Calculated properties

compound	space group	case	functional	theoretical energy gap [eV]	lab value
MgCd₅S₆	Cm	-1.2% biaxial strain parallel to (010)	HSE06	2.44	-
Sr₂CaAl	P4mm	-	PBEsol	0.00	-
GaCuO₂	C2/m	-	MS-B86bl	0.88	GaCuO2 (delafossite): optical gap 3.6 eV (direct absorption edge)
MgZnTe2	P-4m2	+1.5% biaxial strain in the (100) plane, other dimensions held	DD-RSH-CAM	2.58	-
Be₂Zn₃S₄Se	I4̄m2	-	HSE06	3.87	-
Bi2S2Se	R-3m	-0.8% uniaxial strain along [1-100]	CAM-B3LYP	4.19	-
MgCdHg2Se4	I-42m	-	evGW0@r2SCAN	0.99	-
Ba2IrCu	R3m	at 1 GPa	HSE03+SOC	0.00	-
NbVCN	P6̄m2	-	HSE06	0.00	-
SrMg₂O₃	Immm	-	LDA (VWN)	3.30	-
Mg₂Pb₃S₅	R3̄m	+2% [11̄00] uniaxial strain, lateral dimensions fixed	PBEsol0	1.27	-
CdZnGeS₄	I4̄	-	LDA	1.84	-
BeZnCd₄Se₆	Cm	-	GW (G0W0@r2SCAN)	2.17	-
CaPdSn	P4/nmm	fixed CaNiSn cell	PBEsol+DMFT	0.00	-
ordered ZnSe₀.₇₅Te₀.₂₅	Pmm2	-	HSE06	2.20	-
Ba₂Lu₂O₅	P4/mmm	+3% biaxial strain in (001), no Poisson relaxation	HSE06	3.37	-
Mo₂Sn₃Sb	Fmm2	-	LDA (VWN)	0.00	-
Ni2SiO4	Fd-3m	+0.8% biaxial strain in the (110) plane	PBEsol+DMFT	5.77	-
KSeO4	P-1	-	LDA	3.02	-
beta-strontium carbodiimide	-	-	HSE06@PBE	4.36	-
ScTlSnBr₆	P312	uniaxial strain ∥ [11̄00]: -0.75%	HSE06	3.50	-
rock-salt cadmium monosulfide	Fm3̄m	+2% biaxial strain parallel to (111)	HSE06	1.15	unstrained CdS (wurtzite, P63mc): band gap 2.45 eV
K₄H₂ClBr	P2/m	-	GW (G0W0@r2SCAN)	6.37	-
Ta2Ir	I4/mmm	on the lattice of Zr2Ir	HSE06	0.00	-
bromellite (beryllium monoxide)	-	-	HSE06	9.58	band gap 10.4 eV
magnesium metavanadate (MgV₂O₆)	C2/m	at 4 GPa	r2SCAN	2.80	-
silver tetrachloroaurate (AgAuCl₄)	C2/c	-	HSE06+D3(BJ)	1.95	-
C₂Cl₄S₂	P2₁/c	at 1.5 GPa	DD-RSH-CAM	5.52	-
magnesium telluride (MgTe)	R3̄m	+2% [112̄0] uniaxial strain, lateral dimensions fixed	DSH	3.36	unstrained MgTe (phase not stated): band gap 3.49 eV
K2Al2Se3S	P1	-	HSE06	3.69	-
ordered HgTe₀.₅Se₀.₅	P4̄m2	-	N12-SX	0.00	-
GaGe₂Sb	I4̄2d	at 1.5 GPa	mTASK	0.44	-